formula & space group & method & result \\
\hline
Sr$_{5}$P$_{8}$ & C2/m & r2SCAN+rVV10 & average on-site IFC (Sr) 80 N/m; average on-site IFC (P) 149 N/m \\
Nd3Si2S8I & C2/c & r²SCAN & average on-site IFC (Nd) 104 N/m; average on-site IFC (Si) 324 N/m; average on-site IFC (S) 148 N/m; average on-site IFC (I) 47 N/m \\
AgWSbO$_{6}$ & P-31c & r²SCAN & average on-site IFC (Ag) 40 N/m; average on-site IFC (W) 571 N/m; average on-site IFC (Sb) 554 N/m; average on-site IFC (O) 232 N/m \\
PdSb$_{2}$O$_{6}$ & P4$_{2}$/mnm & r²SCAN & average on-site IFC (Pd) 253 N/m; average on-site IFC (Sb) 503 N/m; average on-site IFC (O) 227 N/m \\
SrHf(BO$_{3}$)$_{2}$ & R-3 & r²SCAN & average on-site IFC (Sr) 95 N/m; average on-site IFC (Hf) 394 N/m; average on-site IFC (B) 622 N/m; average on-site IFC (O) 328 N/m \\
Ba3ErRu2O9 & P63/mmc & r²SCAN & average on-site IFC (Ba) 79 N/m; average on-site IFC (Er) 267 N/m; average on-site IFC (Ru) 560 N/m; average on-site IFC (O) 172 N/m \\
Na5NpO6 & C2/m & r²SCAN & average on-site IFC (Na) 66 N/m; average on-site IFC (Np) 835 N/m; average on-site IFC (O) 154 N/m \\
Sr$_{2}$Ca$_{2}$Sb$_{2}$O & I4/mmm & r2SCAN+rVV10 & average on-site IFC (Sr) 65 N/m; average on-site IFC (Ca) 96 N/m; average on-site IFC (Sb) 83 N/m; average on-site IFC (O) 87 N/m \\
Cu2InGaSe4 & I-4 & r²SCAN & average on-site IFC (Cu) 60 N/m; average on-site IFC (In) 136 N/m; average on-site IFC (Ga) 143 N/m; average on-site IFC (Se) 136 N/m \\
KCo(HCO$_{2}$)$_{3}$ & C2/c & r2SCAN+U & average on-site IFC (K) 43 N/m; average on-site IFC (Co) 171 N/m; average on-site IFC (H) 211 N/m; average on-site IFC (C) 917 N/m; average on-site IFC (O) 425 N/m \\
Cu$_{3}$TeS$_{3}$Cl & R3m & r²SCAN & average on-site IFC (Cu) 53 N/m; average on-site IFC (Te) 156 N/m; average on-site IFC (S) 135 N/m; average on-site IFC (Cl) 63 N/m \\
MnSeO$_{4}$ & Cmcm & r2SCAN+U & average on-site IFC (Mn) 127 N/m; average on-site IFC (Se) 927 N/m; average on-site IFC (O) 256 N/m \\